{"compound": "rutile TiO2", "space_group": "P42/mnm", "system": "Mn on Ti's site, charge -1, spin 2, about D2h symmetry, nucleus: Ti with 6 O at 1.89 to 2.00 Å, 2.9 Å from the atom with the most spin, mean of 2 alike", "method": "DD-PBE0 on HSE06 geometries", "remark": "not checked against measurements", "C_Q(⁴⁷Ti) [MHz]": -20.9}
{"compound": "Si", "system": "Ti in an interstitial position, charge 0, spin 1, about C3v symmetry, nucleus: Ti with 10 Si at 2.43 to 2.78 Å, part of the defect and with the most spin", "method": "r²SCAN on HSE06 geometries", "remark": "not checked against measurements; the ground state is unsure", "C_Q(⁴⁷Ti) [MHz]": -6.22}
{"compound": "MgO", "space_group": "Fm-3m", "system": "Ti on Mg's site next to a vacancy of Mg, charge -2, spin 1, about C2v symmetry, nucleus: Ti with 6 O at 2.09 to 2.21 Å, part of the defect and with the most spin", "method": "PBEsol on HSE06 geometries", "remark": "not checked against measurements", "C_Q(⁴⁷Ti) [MHz]": -31.9}
{"compound": "4H-CSi", "system": "defect pair of C on the Si site and Ti on the Si site, 4H polytype, charge -1, spin 1/2, on the quasi-cubic site of Si and the quasi-cubic site of Si, about C1 symmetry, nucleus: Ti with 4 C at 2.05 to 2.10 Å, part of the defect and with the most spin", "method": "PBEsol on HSE06 geometries", "remark": "not checked against measurements", "C_Q(⁴⁷Ti) [MHz]": 30.4}